First-principles data

the gas-phase dissociation P(NH2)(NHtBu)2 → P(NHtBu)2 + NH2 was studied in PBE0-D3(BJ)//ωB97X-D3(BJ) (remark: not checked against measurements), where its D_0 equals 3.30 eV. Within r²SCAN ΔSCF, a Ga atom (with a share of the trapped electrons; neighbours O at 1.87, 1.95 and 1.96 Å; nearest metal In at 2.66 Å; 1.62 Å from the defect) at an O vacancy with one H 2.3 Å away (charge -1; as H on metal; the missing O was bonded to 1 In, 1 Ga and 1 Zn; the metals nearest to the vacant site are Ga at 1.6 Å, In at 1.8 Å, Zn at 2.6 Å, Zn at 2.9 Å and Ga at 3.4 Å) in amorphous multicomponent oxide with In, Ga and Zn cations in a mole ratio of 2:1:1 (remark: not checked against measurements; a learned potential made the glass; metals trap two of the electrons, and in HSE06 such forms are almost never as stable as charge +1; without the cell's charged background, about 0.2 eV higher per unit of positive charge) is found to have a Ga 2p core-level binding energy shift relative to the Ga average in the defect-free film of -0.45 eV. Within RPBE//rev-vdW-DF2, the reaction Hf(HCl)CpNCl2* → HfCpNCl2* + HCl* on Hf/N-terminated HfN(100) (remark: an adsorbate's ring lies on the surface, and has nearly left its metal; freeing the products takes more than this barrier; only an estimate, as no saddle converged; a reactant or product has no intact minimum; the top lies below the separated reactants or products) is found to have an activation energy from the adsorbed reactant of -0.01 eV. The recoil ejection of H from the surface of germanium (100)-(2×1) whose dimers each carry one OH and one hydrogen, with all OH on one side of the row (primary knock-on atom H, 0.66 Å deeper than the outermost atom, 1 H–Ge bond to the slab, directed along the normal toward vacuum, 1.28 nm² cell, 0 K) was studied in r²SCAN+rVV10 on r²SCAN geometries (remark: the same calculation in r2SCAN missed its lab check on differences between elements' cohesive energies), where its energy to remove a neutral H atom to infinity without relaxation equals 3.16 eV.